Computed values

With LAK, we obtain for TiNb4VN6 (Pmm2) (at 8 GPa) a mean density of states in a window of roughly ±0.4 eV centred on EF of 0.485 states/eV per atom.